Si(110), with one H on each top Si atom, etch step (*Si)(*SiH)2Si• + BCl3(g) → (*Si)(*SiH)2SiCl + BCl2(g) (the dangling bond taking Cl from BCl3), 1.25 nm² cell / r2SCAN+rVV10 (remark: this method missed its lab check on barriers; semilocal DFT tends to lower or remove radicals' barriers) / forward barrier from the adsorbed state 0.93 eV / barrier height relative to the separated reactants 0.64 eV / reverse activation energy relative to the adsorbed products 0.10 eV / effective barrier (largest energy rise from an earlier to a later state along the pathway, including desorption) 1.09 eV
α-cristobalite SiO2(101) with 4.9 single silanols per nm², reaction Zn-O-H* + Sn(NMe2)4 → Zn-O-Sn(NMe2)3* + HNMe2 (next cycle's ligand exchange; following O-H* + ZnMe2 → O-ZnMe* + CH4 and then O-ZnMe* + H2O → O-Zn(OH)* + CH4; the grafted Zn is bonded to one O and one OH of the surface), 1.63 nm² cell / HSE06-D3(BJ)//r2SCAN+rVV10 (remark: r2SCAN+rVV10 missed its lab check on barriers; the barrier may be largely the molecule's release from another site) / forward barrier from the adsorbed state 0.44 eV / ETS relative to the separated reactants -1.38 eV / reverse activation energy relative to the adsorbed products 0.49 eV / effective barrier with desorption included (largest climb from any state to a later one along the reaction path) 0.75 eV
H-covered Ge(001)-2×1, reaction GeH3SiH3(g) + H* → SiH3* + GeH4(g) (exchange with a surface group; the molecule's Si atom gives one of its own H atoms to the leaving group, and takes the surface's) at a surface Ge atom, 2.56 nm² cell / ωB97M-V//r2SCAN+rVV10 (remark: not checked against measurements; a higher saddle may lie on the way; a lower path may exist) / Ea (relative to the adsorbed state) 2.31 eV / transition state energy with respect to the isolated reactants 1.80 eV / reverse activation energy from the adsorbed products 2.34 eV / overall reaction barrier, maximum energy rise from any state to a subsequent state, including product desorption 2.31 eV
HfO2(-111) (monoclinic, fluorinated surface, 18.3 F/nm²), ligand transfer F* + SnCl2 → Cl* + SnFCl, which hands Cl to a top Hf atom (originally bonded to 5 F and 3 O), 1.31 nm² surface cell / HSE06-D3(BJ)//r2SCAN+rVV10 (remark: r2SCAN+rVV10 missed its lab check on barriers; a lower path may exist; the barrier may be largely the molecule's release from another site; the products lie above the transition state; the saddle covers only part of the step; the starting site has a lower form; the surface is metastable, as it has a lower form) / activation energy Ea, referenced to the adsorbed state 0.91 eV / TS energy relative to separated reactants -0.37 eV
(0001)-oriented β-Si3N4 covered by NH2 and NH species at respective areal densities of 6.0 and 6.0 per nm², etch step (*N)2(*NH)TiF + HF(g) → (*N)2TiF2···*NH2 (HF adding across the Ti-N back bond (to *NH); Ti in place of the reacting Si atom), 1.50 nm² surface cell / HSE06-D3(BJ)//r2SCAN+rVV10 (remark: r2SCAN+rVV10 missed its lab check on barriers) / forward barrier from the adsorbed state 0.72 eV / barrier height relative to the separated reactants 0.03 eV / reverse activation barrier 0.89 eV
amorphous-phase MgSiO3, reaction Mg-O + H2 → Mg-H + H-O of one molecule with one Mg-O bond, at the bond with the lowest-energy activated complex found / rev-vdW-DF2 on r2SCAN+rVV10 geometries (remark: barely checked against measurements; a learned potential made the glass; probably about 0.2 eV too low, to judge by coupled cluster on molecules; the search is unsure in glasses with a metal; a higher saddle may lie on the way) / activation energy Ea from the lowest-energy pre-reaction state at the bond 0.83 eV
clean anatase-TiO2(101), reaction H2O → OH* + H* (dissociative adsorption), 1.16 nm² supercell / HSE06-D3(BJ)//r2SCAN+rVV10 (remark: r2SCAN+rVV10 missed its lab check on barriers) / forward barrier from the adsorbed state 0.74 eV / ETS relative to the separated reactants -0.19 eV / activation energy of the backward reaction 0.34 eV